DFT results

Cu<sub>2</sub>SnSiAs<sub>4</sub> [I-42m] by DFT (PBEsol) → single-crystal elastic constant C33 113.0 GPa, single-crystal elastic constant C44 35.41 GPa, highest Γ-point phonon frequency of the simulation cell 397.3 cm^-1, Poisson's ratio (Voigt–Reuss–Hill average) 0.350, longitudinal sound velocity v<sub>l</sub> (polycrystalline) 4.467 km/s, transverse wave speed c<sub>T</sub> in a polycrystalline solid 2.144 km/s
MoNb<sub>3</sub>C<sub>2</sub>N<sub>2</sub> [P4/mmm] by DFT (PBEsol) → single-crystal elastic constant C33 709.9 GPa, single-crystal elastic constant C44 121.8 GPa, Poisson's ratio (Voigt–Reuss–Hill average) 0.279, longitudinal sound velocity v<sub>l</sub> (polycrystalline) 8.238 km/s, transverse wave speed c<sub>T</sub> in a polycrystalline solid 4.564 km/s, elastic-constant Debye temperature T<sub>D</sub> 690.1 K
intermetallic Mo<sub>3</sub>Rh<sub>2</sub>Ni [P-6m2] by DFT (PBEsol) → single-crystal elastic constant C33 491.4 GPa, single-crystal elastic constant C44 122.2 GPa, Poisson's ratio (Voigt–Reuss–Hill average) 0.348, longitudinal sound velocity v<sub>l</sub> (polycrystalline) 6.023 km/s, transverse wave speed c<sub>T</sub> in a polycrystalline solid 2.905 km/s, elastic-constant Debye temperature T<sub>D</sub> 404.5 K
Ta3Mo2Co [P4/mmm] by DFT (PBEsol) → single-crystal elastic constant C33 399.7 GPa, single-crystal elastic constant C44 50.16 GPa, Poisson's ratio (Voigt–Reuss–Hill average) 0.365, longitudinal sound velocity v<sub>l</sub> (polycrystalline) 4.887 km/s, transverse wave speed c<sub>T</sub> in a polycrystalline solid 2.251 km/s, elastic-constant Debye temperature T<sub>D</sub> 302.6 K
Mg<sub>2</sub>SCl<sub>2</sub> [R-3m] by rev-vdW-DF2 → single-crystal elastic constant C33 34.27 GPa, single-crystal elastic constant C44 8.30 GPa, Poisson's ratio (Voigt–Reuss–Hill average) 0.250
Cd<sub>2</sub>Sn<sub>2</sub>S<sub>3</sub>Se [R3m] by DFT (r2SCAN) → single-crystal elastic constant C33 95.35 GPa, single-crystal elastic constant C44 32.04 GPa, Poisson's ratio (Voigt–Reuss–Hill average) 0.314, longitudinal sound velocity v<sub>l</sub> (polycrystalline) 4.258 km/s, transverse wave speed c<sub>T</sub> in a polycrystalline solid 2.216 km/s, elastic-constant Debye temperature T<sub>D</sub> 259.4 K
LaAu2Zn2B [P4/mmm] by DFT (PBEsol) → single-crystal elastic constant C33 181.1 GPa, single-crystal elastic constant C44 47.82 GPa, ħω_p (directional average) 4.025 eV, Drude plasma frequency for light polarized in the basal plane 4.550 eV, bare c-axis plasma frequency ω<sub>p</sub>,c 2.684 eV, bulk resistivity × MFP, directional mean 14.68 10⁻¹⁶ Ω m²
potassium magnesium rhodium chloride KMgRhCl<sub>6</sub> [P312] by BEEF-vdW → single-crystal elastic constant C33 21.69 GPa, single-crystal elastic constant C44 9.22 GPa, Poisson's ratio (Voigt–Reuss–Hill average) 0.292, longitudinal sound velocity v<sub>l</sub> (polycrystalline) 3.716 km/s, transverse wave speed c<sub>T</sub> in a polycrystalline solid 2.015 km/s, elastic-constant Debye temperature T<sub>D</sub> 222.1 K
Hf<sub>2</sub>AlC MAX phase [P6<sub>3</sub>/mmc] by DFT (PBEsol) → single-crystal elastic constant C33 266.8 GPa, single-crystal elastic constant C44 108.6 GPa, Poisson's ratio (Voigt–Reuss–Hill average) 0.192, longitudinal sound velocity v<sub>l</sub> (polycrystalline) 5.379 km/s, transverse wave speed c<sub>T</sub> in a polycrystalline solid 3.320 km/s, elastic-constant Debye temperature T<sub>D</sub> 430.2 K
calcium palladium boride CaPd<sub>3</sub>B [P4mm] by hybrid DFT (HSE06) → single-crystal elastic constant C33 167.0 GPa, single-crystal elastic constant C44 8.05 GPa, Poisson's ratio (Voigt–Reuss–Hill average) 0.413
intermetallic Nb<sub>3</sub>Mo<sub>2</sub>Pd [P4/mmm] by DFT (PBEsol) → single-crystal elastic constant C33 325.2 GPa, single-crystal elastic constant C44 45.86 GPa, ħω_p (directional average) 4.402 eV, Drude plasma frequency for light polarized in the basal plane 4.225 eV, bare c-axis plasma frequency ω<sub>p</sub>,c 4.735 eV, bulk resistivity × MFP, directional mean 10.79 10⁻¹⁶ Ω m²
Zn<sub>5</sub>S<sub>3</sub>Te<sub>2</sub> [R3m] by DFT (PBEsol) → single-crystal elastic constant C33 120.7 GPa, single-crystal elastic constant C44 24.20 GPa, Poisson's ratio (Voigt–Reuss–Hill average) 0.302, longitudinal sound velocity v<sub>l</sub> (polycrystalline) 4.504 km/s, transverse wave speed c<sub>T</sub> in a polycrystalline solid 2.400 km/s, elastic-constant Debye temperature T<sub>D</sub> 282.6 K
luzonite Cu<sub>3</sub>AsS<sub>4</sub> by DFT (PBEsol) → single-crystal elastic constant C33 111.3 GPa, single-crystal elastic constant C44 46.56 GPa, Poisson's ratio (Voigt–Reuss–Hill average) 0.325, longitudinal sound velocity v<sub>l</sub> (polycrystalline) 5.308 km/s, transverse wave speed c<sub>T</sub> in a polycrystalline solid 2.702 km/s, elastic-constant Debye temperature T<sub>D</sub> 345.4 K [observed: Cu3AsS4 (phase not stated): longitudinal speed of sound 5.5 km/s (298 K, ultrasound), transverse speed of sound 3.3 km/s (298 K, ultrasound)]
Cs2Rb2OAt2 [I4/mmm] by PBE0 → single-crystal elastic constant C33 16.70 GPa, single-crystal elastic constant C44 1.74 GPa, Poisson's ratio (Voigt–Reuss–Hill average) 0.305
copper hafnium nitride CuHfN<sub>2</sub> [I4<sub>1</sub>/amd] by DFT (PBEsol) → single-crystal elastic constant C33 164.2 GPa, single-crystal elastic constant C44 70.11 GPa, Poisson's ratio (Voigt–Reuss–Hill average) 0.309, longitudinal sound velocity v<sub>l</sub> (polycrystalline) 5.529 km/s, transverse wave speed c<sub>T</sub> in a polycrystalline solid 2.909 km/s, elastic-constant Debye temperature T<sub>D</sub> 432.4 K
cesium strontium indium bromide CsSrInBr<sub>6</sub> [P312] by DFT (PBEsol) → single-crystal elastic constant C33 9.87 GPa, single-crystal elastic constant C44 4.84 GPa, Poisson's ratio (Voigt–Reuss–Hill average) 0.357, longitudinal sound velocity v<sub>l</sub> (polycrystalline) 2.060 km/s, transverse wave speed c<sub>T</sub> in a polycrystalline solid 0.970 km/s, elastic-constant Debye temperature T<sub>D</sub> 93.70 K